CdSnP2(110)/GaAs(110) heterointerface by r2SCAN+rVV10 with HSE06 band edges → valence band lineup (CdSnP2 measured from GaAs) -0.350 eV, conduction band lineup (CdSnP2 measured from GaAs) -0.456 eV
PtO2(100)/SiC2N4(100) heterointerface, coincidence cell 2 by r2SCAN+rVV10 with HSE06 band edges → valence band lineup (PtO2 measured from SiC2N4) 0.0592 eV, conduction band lineup (PtO2 measured from SiC2N4) -3.39 eV
cubic GaN(110)/InGaP2(112) [zincblende (110)] heterointerface by r2SCAN+rVV10 with HSE06 band edges → valence band lineup (GaN measured from InGaP2) -1.52 eV, conduction band lineup (GaN measured from InGaP2) -0.295 eV
In2Ge2O7(010)/CuGaS2(101) heterointerface by r2SCAN+rVV10 with HSE06 band edges → valence band lineup (In2Ge2O7 measured from CuGaS2) -2.42 eV, conduction band lineup (In2Ge2O7 measured from CuGaS2) -0.727 eV